Simulation summary

HSE run on Sc(NO₃)₂(OH)·3H₂O (P1̄) finished: calculated smallest direct band-gap energy Eg,dir = 5.65 eV, calculated band gap including spin-orbit coupling = 5.60 eV
r²SCAN run on KCuPO4 (P21) finished: slope of Eg versus pressure = 33.3 meV/GPa, calculated slope of Eg versus the natural logarithm of volume = -1.75 eV, calculated dE_g^dir/d ln V = -1.74 eV, fractional change in magnetic moment per fractional change in volume = -0.05, bulk modulus −V(∂P/∂V) = 52.4 GPa
HSE run on Sr₃Al₂TiO₉ (P3̄m1) finished: largest unsigned sphere-projected magnetic moment among oxygen sites = 0.34 μB
r²SCAN+rVV10 run on C22H46N6S2 (P-1) finished: bulk modulus B = 13 GPa
r²SCAN run on YPt₂Cu (P4/mmm) finished: Fermi-level DOS including spin-orbit effects = 0.16 per eV per atom, cohesive energy including spin-orbit coupling = 5.38 eV per atom
r²SCAN + SOC run on CsZnBP2O8 (P-1) finished: valence-band spin-splitting energy = 0.00 meV, spin-splitting coefficient αVB = 0.00 eV Å, conduction band spin-splitting energy = 0.00 meV, conduction-band spin-splitting coefficient α = 0.00 eV Å
r²SCAN run on Zr₅Si₃P (P6₃/mcm) finished: unscreened Drude plasma frequency ħω_p = 3.06 eV, lowest bare plasma energy over all polarisations = 2.63 eV, lowest plasmon energy = 17.86 eV, solar absorptance at zero transmittance = 47 %, daylight transmission at 10 nm thickness = 21 %, width of the hyperbolic region = 0.00 eV
r²SCAN run on Ni₄In (I4/m) finished: bulk modulus B = 170 GPa
r²SCAN+rVV10 run on Ba₂Sr₄N₃I₃ (P3̄m1) finished: minimum strontium–nitrogen bond distance d_min = 2.67 Å, minimum barium–nitrogen bond distance d_min = 2.76 Å, minimum strontium–iodine bond distance d_min = 3.43 Å
r²SCAN run on Hf3Ni2CuAl3 (P-62m) finished: real relative permittivity (n² − k²) at 633 nm = 4.7, absorptive part ε2 of the complex permittivity for 633 nm light = 29
r²SCAN+rVV10 run on Rb₂TlI₃ (C2/m) finished: centre of gravity of the occupied I 5p states with respect to the top of the valence band = -0.95 eV
r²SCAN+rVV10 run on BaSn₂Sb₂ (R3̄m) finished: mean net atomic charge of Ba from Bader analysis = 1.26 e, mean net atomic charge of Sn from Bader analysis = 0.33 e, mean net atomic charge of Sb from Bader analysis = -0.95 e
r²SCAN run on Rh₄Zn₅Ge (C2/m) (remark: metallic, and in good metals electrons carry most of the heat) finished: B/G = 2.85, longitudinal sound velocity = 5.01 km s⁻¹, shear-wave speed cs = 2.45 km s⁻¹, Debye velocity = 2.75 km s⁻¹, Debye temperature TD = 343 K, κph,min = 0.97 W/m-K
r²SCAN+U run on BaDy₂NiO₅ (Immm) finished: mean net atomic charge of Ba from Bader analysis = 1.55 e, mean net atomic charge of Dy from Bader analysis = 2.13 e, mean net atomic charge of Ni from Bader analysis = 1.25 e, mean net atomic charge of O from Bader analysis = -1.41 e
r²SCAN run on CaScGe (P4/nmm) finished: magnetization = 0.16 T, P(EF) = 98 %
r²SCAN run on Nb (niobium) (P6₃/mmc) finished: mean net atomic charge of Nb from Bader analysis = 0.00 e
r²SCAN run on MgV2Pd8 (C2/m) finished: main component Vzz of the EFG tensor at Mg = -0.51 ×10²¹ V/m², EFG asymmetry parameter η at the Mg site = 0.43, absolute value of the nuclear quadrupole coupling constant of magnesium = 2.47 MHz, frequency of the uppermost Mg NQR line = 0.716 MHz, main component Vzz of the EFG tensor at V = 1.48 ×10²¹ V/m², EFG asymmetry parameter η at the V site = 0.31
r²SCAN+rVV10 run on In₂RuI₈ (C2/m) finished: hole effective mass along the b axis = 3.0 m_0, effective mass of holes at 4° to the c-axis = 5.1 m_0, effective mass of holes at 4° to the bc-plane normal = 14 m_0
r²SCAN run on CaCu₃Ga₂Ru₂O₁₂ (C2/m) finished: slope of Eg versus pressure = -12.6 meV/GPa, calculated slope of Eg versus the natural logarithm of volume = 2.70 eV, calculated dE_g^dir/d ln V = 2.70 eV, fractional change in magnetic moment per fractional change in volume = 0.97, bulk modulus −V(∂P/∂V) = 214 GPa
r²SCAN run on ScZr₂Mn (I4/mmm) finished: color coordinate L* = 83, color coordinate a* = -3, color parameter b* = 6, C* value in CIELAB color space = 6
r²SCAN shifted to the HSE06 gap run on V2FeRuAs2 (Pm) finished: nb(589 nm) = 6.79, principal refractive index at 589 nm (32° from a) = 6.83, principal refractive index at 589 nm (axis inclined 22° to c) = 7.02
r²SCAN run on Pd5PtSn4 (Immm) finished: 4d-projected local density of states at the Fermi level per eV per palladium atom = 0.16, 5d-projected local density of states at the Fermi level per eV per platinum atom = 0.16, 5s-projected local density of states at the Fermi level per eV per tin atom = 0.049, 5p-projected local density of states at the Fermi level per eV per tin atom = 0.33
r²SCAN run on PbSbO₂I (Cmcm) finished: hole effective mass along the c axis = 0.78 m_0, hole effective mass along the b axis = 1.2 m_0, hole effective mass along the a axis = 1.2 m_0
r²SCAN+U run on AgMnRhCl₆ (P3̄1c) finished: minimum rhodium–chlorine bond distance d_min = 2.36 Å, minimum manganese–chlorine bond distance d_min = 2.53 Å, minimum silver–chlorine bond distance d_min = 2.74 Å